DFT results

When IrMnMoSi in F-43m is calculated with DFT (r2SCAN), the unscreened Drude plasma energy is 2.86 eV, the lowest plasmon frequency is 20.22 eV, the total solar absorptance of an opaque surface is 47 %, the light transmittance τ_v of a 10 nm layer is 12 % and the absorptive part ε_2 of the interband dielectric function averaged from 800 to 2500 nm is 14.
We ran DFT (r2SCAN) on Al8AuRh2 in C2/m and found that its unscreened Drude plasma energy is 4.24 eV, its smallest principal Drude plasma energy ħω_p is 3.25 eV, its lowest plasmon frequency is 18.19 eV, its total solar absorptance of an opaque surface is 42 %, its light transmittance τ_v of a 10 nm layer is 19 % and its hyperbolic bandwidth is 0.00 eV.
When Pd6Ba2SiB in R-3m is calculated with DFT (r2SCAN), the unscreened Drude plasma energy is 2.73 eV, the smallest principal Drude plasma energy ħω_p is 2.18 eV, the lowest plasmon frequency is 11.36 eV, the total solar absorptance of an opaque surface is 47 %, the light transmittance τ_v of a 10 nm layer is 30 % and the hyperbolic bandwidth is 0.00 eV.
We ran DFT (r2SCAN) on ZnAuIrNb in P4mm and found that its unscreened Drude plasma energy is 5.50 eV, its smallest principal Drude plasma energy ħω_p is 4.67 eV, its lowest plasmon frequency is 12.69 eV, its total solar absorptance of an opaque surface is 39 %, its light transmittance τ_v of a 10 nm layer is 18 % and its hyperbolic bandwidth is 0.00 eV.
We ran DFT (r2SCAN) on CuNi2Hf3 in Cmmm and found that its unscreened Drude plasma energy is 4.85 eV, its smallest principal Drude plasma energy ħω_p is 4.52 eV, its lowest plasmon frequency is 15.68 eV, its quasi-static Q_LSPR (−ε_1/ε_2) at 633 nm is 0.15, its total solar absorptance of an opaque surface is 40 % and its light transmittance τ_v of a 10 nm layer is 36 %.
When PdMg3Ca in Pnma is calculated with DFT (r2SCAN), the unscreened Drude plasma energy is 4.53 eV, the smallest principal Drude plasma energy ħω_p is 4.01 eV, the lowest plasmon frequency is 9.96 eV, the quasi-static Q_LSPR (−ε_1/ε_2) at 633 nm is 2.7, the total solar absorptance of an opaque surface is 18 % and the light transmittance τ_v of a 10 nm layer is 47 %.
We ran DFT (r2SCAN) on Cu3Ta4 in P6/mmm and found that its unscreened Drude plasma energy is 4.12 eV, its smallest principal Drude plasma energy ħω_p is 3.56 eV, its quasi-static Q_LSPR (−ε_1/ε_2) at 633 nm is 0.11, its total solar absorptance of an opaque surface is 34 %, its light transmittance τ_v of a 10 nm layer is 23 % and its absorptive part ε_2 of the interband dielectric function averaged from 800 to 2500 nm is 60.
We ran DFT (r2SCAN) on AlMgY in P-62m and found that its unscreened Drude plasma energy is 1.82 eV, its smallest principal Drude plasma energy ħω_p is 1.46 eV, its lowest plasmon frequency is 12.59 eV, its quasi-static Q_LSPR (−ε_1/ε_2) at 633 nm is 0.24, its total solar absorptance of an opaque surface is 38 % and its light transmittance τ_v of a 10 nm layer is 20 %.
When Hf3Po2 in I4/mmm is calculated with r2SCAN+rVV10, the unscreened Drude plasma energy is 2.99 eV, the smallest principal Drude plasma energy ħω_p is 1.17 eV, the lowest plasmon frequency is 17.77 eV, the total solar absorptance of an opaque surface is 59 %, the light transmittance τ_v of a 10 nm layer is 34 % and the hyperbolic bandwidth is 0.23 eV.
When ZnPt5Sc4 in P4/mmm is calculated with DFT (r2SCAN), the unscreened Drude plasma energy is 6.20 eV, the smallest principal Drude plasma energy ħω_p is 5.21 eV, the lowest plasmon frequency is 12.18 eV, the quasi-static Q_LSPR (−ε_1/ε_2) at 633 nm is 0.71, the total solar absorptance of an opaque surface is 36 % and the light transmittance τ_v of a 10 nm layer is 46 %.
When InYLa2O in P4/mmm is calculated with r2SCAN+rVV10, the unscreened Drude plasma energy is 3.74 eV, the lowest plasmon frequency is 12.58 eV, the quasi-static Q_LSPR (−ε_1/ε_2) at 633 nm is 0.41, the total solar absorptance of an opaque surface is 43 %, the light transmittance τ_v of a 10 nm layer is 30 % and the hyperbolic bandwidth is 0.00 eV.
We ran DFT (r2SCAN) on MgCu2Zn9 in P6/mmm and found that its unscreened Drude plasma energy is 7.80 eV, its smallest principal Drude plasma energy ħω_p is 7.71 eV, its lowest plasmon frequency is 12.19 eV, its quasi-static Q_LSPR (−ε_1/ε_2) at 633 nm is 0.69, its total solar absorptance of an opaque surface is 22 % and its light transmittance τ_v of a 10 nm layer is 15 %.
We ran DFT (r2SCAN) on Rh3MgSc4 in P4/mmm and found that its unscreened Drude plasma energy is 3.88 eV, its smallest principal Drude plasma energy ħω_p is 3.77 eV, its lowest plasmon frequency is 12.88 eV, its quasi-static Q_LSPR (−ε_1/ε_2) at 633 nm is 0.13, its total solar absorptance of an opaque surface is 45 % and its light transmittance τ_v of a 10 nm layer is 45 %.
When Ca2Ni3Ge in R-3m is calculated with DFT (r2SCAN), the unscreened Drude plasma energy is 4.28 eV, the smallest principal Drude plasma energy ħω_p is 3.48 eV, the lowest plasmon frequency is 12.27 eV, the quasi-static Q_LSPR (−ε_1/ε_2) at 633 nm is 0.78, the total solar absorptance of an opaque surface is 36 % and the light transmittance τ_v of a 10 nm layer is 41 %.
We ran DFT (r2SCAN) on WZrSi in Pnma and found that its unscreened Drude plasma energy is 3.29 eV, its smallest principal Drude plasma energy ħω_p is 2.91 eV, its lowest plasmon frequency is 19.98 eV, its total solar absorptance of an opaque surface is 45 %, its light transmittance τ_v of a 10 nm layer is 21 % and its hyperbolic bandwidth is 0.00 eV.
We ran DFT (r2SCAN) on Sc4SiAsSe2 in P2/m and found that its unscreened Drude plasma energy is 3.73 eV, its smallest principal Drude plasma energy ħω_p is 3.56 eV, its lowest plasmon frequency is 17.70 eV, its total solar absorptance of an opaque surface is 59 %, its light transmittance τ_v of a 10 nm layer is 38 % and its hyperbolic bandwidth is 0.00 eV.
When Cu6Mg6Ca in Immm is calculated with DFT (r2SCAN), the unscreened Drude plasma energy is 5.90 eV, the smallest principal Drude plasma energy ħω_p is 5.75 eV, the lowest plasmon frequency is 11.04 eV, the quasi-static Q_LSPR (−ε_1/ε_2) at 633 nm is 2.7, the total solar absorptance of an opaque surface is 18 % and the light transmittance τ_v of a 10 nm layer is 42 %.
When AuAl7 in Fm-3m is calculated with DFT (r2SCAN), the unscreened Drude plasma energy is 7.15 eV, the lowest plasmon frequency is 16.35 eV, the quasi-static Q_LSPR (−ε_1/ε_2) at 633 nm is 1.1, the total solar absorptance of an opaque surface is 16 %, the light transmittance τ_v of a 10 nm layer is 9 % and the absorptive part ε_2 of the interband dielectric function averaged from 800 to 2500 nm is 122.
When SnPt15Mg4 in P4/mmm is calculated with DFT (r2SCAN), the unscreened Drude plasma energy is 4.42 eV, the smallest principal Drude plasma energy ħω_p is 3.34 eV, the lowest plasmon frequency is 19.65 eV, the quasi-static Q_LSPR (−ε_1/ε_2) at 633 nm is 0.21, the total solar absorptance of an opaque surface is 34 % and the light transmittance τ_v of a 10 nm layer is 15 %.
When Ga2PtCa2 in C2/m is calculated with DFT (r2SCAN), the unscreened Drude plasma energy is 3.28 eV, the smallest principal Drude plasma energy ħω_p is 1.99 eV, the lowest plasmon frequency is 12.38 eV, the quasi-static Q_LSPR (−ε_1/ε_2) at 633 nm is 0.18, the total solar absorptance of an opaque surface is 41 % and the light transmittance τ_v of a 10 nm layer is 33 %.
When A-site-ordered perovskite V4Cu3NaO12 is calculated with DFT (r2SCAN), the unscreened Drude plasma energy is 2.23 eV, the lowest plasmon frequency is 11.38 eV, the total solar absorptance of an opaque surface is 66 %, the light transmittance τ_v of a 10 nm layer is 51 % and the absorptive part ε_2 of the interband dielectric function averaged from 800 to 2500 nm is 11.
We ran DFT (r2SCAN) on AlGaCa6 in I4/mmm and found that its unscreened Drude plasma energy is 4.10 eV, its smallest principal Drude plasma energy ħω_p is 3.86 eV, its lowest plasmon frequency is 10.13 eV, its quasi-static Q_LSPR (−ε_1/ε_2) at 633 nm is 1.6, its total solar absorptance of an opaque surface is 30 % and its light transmittance τ_v of a 10 nm layer is 58 %.
When Mg3Pd3Ga in R-3m is calculated with DFT (r2SCAN), the unscreened Drude plasma energy is 5.68 eV, the smallest principal Drude plasma energy ħω_p is 5.58 eV, the lowest plasmon frequency is 12.47 eV, the quasi-static Q_LSPR (−ε_1/ε_2) at 633 nm is 1.8, the total solar absorptance of an opaque surface is 26 % and the light transmittance τ_v of a 10 nm layer is 47 %.
When Sr3Ir2In3 in Cmcm is calculated with DFT (r2SCAN), the unscreened Drude plasma energy is 2.78 eV, the smallest principal Drude plasma energy ħω_p is 1.44 eV, the lowest plasmon frequency is 10.99 eV, the quasi-static Q_LSPR (−ε_1/ε_2) at 633 nm is 0.06, the total solar absorptance of an opaque surface is 44 % and the light transmittance τ_v of a 10 nm layer is 31 %.
When Ru2MnScC in P4/mmm is calculated with DFT (r2SCAN), the unscreened Drude plasma energy is 3.59 eV, the smallest principal Drude plasma energy ħω_p is 3.19 eV, the lowest plasmon frequency is 11.45 eV, the total solar absorptance of an opaque surface is 47 %, the light transmittance τ_v of a 10 nm layer is 19 % and the hyperbolic bandwidth is 0.00 eV.
We ran DFT (r2SCAN) on Ga3Zn8Ca3 in Immm and found that its unscreened Drude plasma energy is 4.72 eV, its smallest principal Drude plasma energy ħω_p is 4.07 eV, its lowest plasmon frequency is 12.68 eV, its quasi-static Q_LSPR (−ε_1/ε_2) at 633 nm is 0.54, its total solar absorptance of an opaque surface is 28 % and its light transmittance τ_v of a 10 nm layer is 18 %.
We ran DFT (r2SCAN) on Y6C2PSe3 in C2/m and found that its unscreened Drude plasma energy is 3.04 eV, its smallest principal Drude plasma energy ħω_p is 2.58 eV, its lowest plasmon frequency is 1.06 eV, its width of the transparent region above the plasmon frequency is 0.36 eV, its total solar absorptance of an opaque surface is 68 % and its light transmittance τ_v of a 10 nm layer is 51 %.
We ran DFT (r2SCAN) on AgFeCa2N in P4/mmm and found that its unscreened Drude plasma energy is 2.99 eV, its smallest principal Drude plasma energy ħω_p is 2.55 eV, its lowest plasmon frequency is 1.21 eV, its width of the transparent region above the plasmon frequency is 0.00 eV, its total solar absorptance of an opaque surface is 52 % and its light transmittance τ_v of a 10 nm layer is 26 %.
When NiTh5Se4 in I4/m is calculated with r2SCAN+rVV10, the unscreened Drude plasma energy is 2.64 eV, the smallest principal Drude plasma energy ħω_p is 2.26 eV, the lowest plasmon frequency is 13.54 eV, the quasi-static Q_LSPR (−ε_1/ε_2) at 633 nm is 0.50, the total solar absorptance of an opaque surface is 46 % and the light transmittance τ_v of a 10 nm layer is 51 %.
When Y4As2PSe in P2/m is calculated with DFT (r2SCAN), the unscreened Drude plasma energy is 3.92 eV, the lowest plasmon frequency is 1.20 eV, the width of the transparent region above the plasmon frequency is 0.33 eV, the total solar absorptance of an opaque surface is 63 %, the light transmittance τ_v of a 10 nm layer is 52 % and the hyperbolic bandwidth is 0.00 eV.
We ran DFT (r2SCAN) on Ca3AgAl3Ge2 in P-62m and found that its unscreened Drude plasma energy is 2.66 eV, its smallest principal Drude plasma energy ħω_p is 2.58 eV, its lowest plasmon frequency is 13.91 eV, its total solar absorptance of an opaque surface is 45 %, its light transmittance τ_v of a 10 nm layer is 16 % and its hyperbolic bandwidth is 0.00 eV.
When Y3Mg2C in Cmmm is calculated with DFT (r2SCAN), the unscreened Drude plasma energy is 2.33 eV, the smallest principal Drude plasma energy ħω_p is 1.48 eV, the lowest plasmon frequency is 12.64 eV, the quasi-static Q_LSPR (−ε_1/ε_2) at 633 nm is 0.28, the total solar absorptance of an opaque surface is 46 % and the light transmittance τ_v of a 10 nm layer is 38 %.